Simulation summary

Calculations on a (10-10)-oriented slab of Sc3Ga (thickness t ≈ 11 Å) with GGA-PBEsol yield a N(E) within ~0.2 eV of E_F of 1.528 states/eV per atom.
With r²SCAN, we obtain for a neutral H interstitial in Ti3Cu2Al [P4/mmm] (24-atom cell) a largest displacement of a host atom of 0.074 Å.
With GGA-PBEsol, we obtain for Ir substituting for Pt (next to 8 Pt and 4 V) in V2Pt3 [I4/mmm] (1 in 15) a N(E) within ~0.4 eV of E_F of 0.793 states/eV per atom.
Calculations on Ag substituting for Mn in PtMn [P4/mmm] (1 in 16) with OFR2 yield a N(E) within ~0.4 eV of E_F of 0.441 states/eV per atom, an electron spin polarization in an energy window around E_F of 2.49 %, a net μ_spin per cell of 4.195 Bohr magnetons and a maximum spin magnetic moment on a single atom of 3.892 Bohr magnetons.
With MS0, we obtain for zinc substituting for aluminum (site 1 of 2) in In2GaAl3Sb6 [Pmm2, no. 25] (1 out of 6) (remark: doubtful: it includes the strain energy of another functional's geometry) a substitution energy of 0.79 eV.
Calculations on scandium substituting for zirconium in zirconium(IV) molybdate [C2/m, no. 12] (1 out of 4) with MS1 (remark: doubtful: it includes the strain energy of another functional's geometry) yield a substitution energy of 2.24 eV.
With AM05, we obtain for zinc substituting for magnesium in Ca2MgNi2 [C2/m, no. 12] (1 out of 7) a N(E) within ~0.4 eV of E_F of 0.499 states/eV per atom.
Calculations on a neutral tin monovacancy in SnAl2O4 [Ama2, no. 40] (42-site supercell) with r²SCAN yield a calculated largest eigenvalue gap in the neighborhood of the Fermi level of 2.828 eV and a calculated electronic gap between occupied and empty levels of 1.191 eV.
With r²SCAN, we obtain for lead substituting for aluminum (site 3 of 4) in Al4Hf2ZrC6 [R3m, no. 160] (1 out of 16) a N(E) within ~0.4 eV of E_F of 0.109 states/eV per atom.
Calculations on a neutral oxygen monovacancy (4-fold site) in Ba2LuBiO6 [C2/m, no. 12] (30-atom supercell, referenced to the pure elements) with GGA-PBEsol yield a formation energy of 2.57 eV.
Calculations on V3Mo (010) [Cmcm, no. 63] (film thickness 4.2 Å) with r²SCAN yield a vacuum work function of 4.54 eV.
Calculations on Li2ScInTe4 [Fdd2, no. 43] with GGA-PBEsol yield an arithmetic mean of the Voigt and Reuss shear moduli of 20.16 GPa, a Young's modulus (Voigt–Reuss–Hill average) of 52.46 GPa, a maximum phonon frequency at Γ (simulation cell) of 292.4 cm-1, an energy of mixing ΔE_mix (reference states: LiScTe2 and LiInTe2, both in space group Pnnm) of 12.28 meV per atom, a Poisson's ratio ν_H in the Hill approximation of 0.301 and an isotropic aggregate V_P of 3.572 km s⁻¹.
Calculations on AuSnSb [P3m1, no. 156] with r²SCAN yield an a of 4.132 Å and a lattice constant c of 5.074 Å.
Calculations on TaW8 [I4/mmm] with EAM (force field) yield an arithmetic mean of the Voigt and Reuss shear moduli of 145.1 GPa, a Young's modulus (Voigt–Reuss–Hill average) of 373.6 GPa, a second-order elastic constant C11 of 474.9 GPa, a second-order elastic constant C12 of 203.5 GPa, a second-order elastic constant C13 of 201.4 GPa and a second-order elastic constant C33 of 476.7 GPa.
With r2SCAN+rVV10, we obtain for Pt substituting for Ni in HfCoNiSi3 [R3m] (1 in 4) a substitution energy of -0.64 eV.
With rVV10, we obtain for a sheet of SiC [R3m] (1 layer) a mean NN distance of 1.789 Å, a geometric thickness (center to center of the outermost atoms) of 0.000 Å and an a of 3.099 Å.